{"compound": "Cu2CdPbTe4", "space_group": "Fmm2", "method": "DFT-HSE06", "calculated VBM–CBM gap [eV]": 0.00}
{"compound": "thortveitite-type magnesium pyrophosphate", "method": "DFT (LDA)", "calculated VBM–CBM gap [eV]": 5.41}
{"compound": "CrRh2(101) surface", "space_group": "I4/mmm", "system": "t_film = 12.9 Å", "method": "r2SCAN+rVV10", "calculated VBM–CBM gap [eV]": 0.00}
{"compound": "CsLaTe2(11-20) surface", "space_group": "R3m", "system": "t_film = 7.0 Å", "method": "DFT-HSE06", "calculated VBM–CBM gap [eV]": 1.97}
{"compound": "ordered Sc0.25In0.5Ga0.25N(010) surface", "space_group": "C2/m", "system": "t_film = 4.8 Å", "method": "DFT-PBEsol", "calculated VBM–CBM gap [eV]": 0.00}
{"compound": "CsPbInBr4Cl2", "space_group": "C2", "method": "DFT-HSE06", "calculated VBM–CBM gap [eV]": 3.75}
{"compound": "yttrium disilicide (YSi2)", "system": "(10-11)-oriented slab, thickness ~8 Å, Sn replacing the outermost Si atoms", "method": "DFT-HSE06", "calculated VBM–CBM gap [eV]": 0.00}
{"compound": "BaZnP", "system": "(010)-oriented slab, thickness: approx. 12 Å, indexing: ordered cell, substitution: Cu for outermost Zn", "method": "HSEsol", "calculated VBM–CBM gap [eV]": 0.85}
{"compound": "CsTlCu2Cl4(100) surface", "space_group": "I222", "system": "t_film = 7.4 Å", "method": "DFT-HSE06", "calculated VBM–CBM gap [eV]": 4.59}
{"compound": "gamma-H4NBr", "space_group": "P4/nmm", "method": "rev-vdW-DF2", "calculated VBM–CBM gap [eV]": 4.25}
{"compound": "BaSrPtGe(11-20) surface", "space_group": "R3m", "system": "t_film = 4.4 Å", "method": "DFT (LDA)", "calculated VBM–CBM gap [eV]": 0.00}
{"compound": "Li4SrBi2", "space_group": "C2/m", "method": "DFT-PBEsol", "calculated VBM–CBM gap [eV]": 0.46}
{"compound": "CaYIr(110) surface", "space_group": "F-43m", "system": "t_film = 16.6 Å", "method": "DFT-HSE06", "calculated VBM–CBM gap [eV]": 0.00}
{"compound": "WFePt2", "space_group": "P4/mmm", "system": "(110) surface, 7.7 Å film", "method": "WC", "calculated VBM–CBM gap [eV]": 0.00}
{"compound": "Al6P2As3Sb", "space_group": "Pmm2", "method": "DFT-HSE06", "calculated VBM–CBM gap [eV]": 1.27}
{"compound": "Rb2InBiBrCl5", "space_group": "P1", "method": "SOGGA11-X", "calculated VBM–CBM gap [eV]": 4.35}
{"compound": "PtPd2Te6", "system": "(11-20)-oriented slab, film thickness ca. 10 Å, Miller–Bravais indices {10-10} in the underlying hexagonal lattice", "method": "DFT-r2SCAN", "calculated VBM–CBM gap [eV]": 0.00}
{"compound": "PdGaAl(100) surface", "space_group": "I4mm", "system": "t_film = 8.3 Å", "method": "DFT-HSE06", "calculated VBM–CBM gap [eV]": 0.00}
{"compound": "Ti2NiAl(100) surface", "space_group": "I4/mmm", "system": "t_film = 4.1 Å", "method": "HSEsol", "calculated VBM–CBM gap [eV]": 0.00}
{"compound": "ScPb2BiO6", "space_group": "P21/c", "method": "DFT-HSE06", "calculated VBM–CBM gap [eV]": 2.67}
{"compound": "Ba2CaFeO6", "space_group": "Fm-3m", "method": "HSE12s", "calculated VBM–CBM gap [eV]": 0.00}
{"compound": "Sc3Se2S", "space_group": "Immm", "method": "N12", "calculated VBM–CBM gap [eV]": 0.00}
{"compound": "Nb2VSe4(010) surface", "space_group": "C2/m", "system": "t_film = 8.6 Å", "method": "DFT-HSE06", "remark": "not the ground state", "calculated VBM–CBM gap [eV]": 0.00}
{"compound": "PdIn(100) surface", "space_group": "C2/m", "system": "t_film = 6.6 Å", "method": "DFT-HSE06", "calculated VBM–CBM gap [eV]": 0.00, "lab value": "bulk PdIn (B2, Pm-3m): band gap 0 eV (a metal, no gap)"}